Calculated properties

| Crystal | Symmetry | Case | Functional | E_surf [J/m²] |
|---|---|---|---|---|
| In1 N3 Sc1 Y1 | P3m1, trigonal | (11-20) slab, 5.0 Å film | DFT-PBE | 2.11 |